| formula | symmetry | system | method | remark | configurational energy (Pm ordering taken as zero) [meV per atom] |
|---|---|---|---|---|---|
| AgCuY2Se4 | #12 | ordered C2/m structure with 100% unlike-atom pairs | HSE06 | - | 3.193 |
| Mo2Se3Te | #8 | - | r2SCAN | doubtful: it includes the strain energy of another functional's geometry | 25.88 |
| ZrHf3O8 | #8 | - | HSE06 | - | -0.119 |
| Ga2InAlPSb3 | #1 | ordered P1 structure with 50% unlike-atom pairs | LDA | - | -1.886 |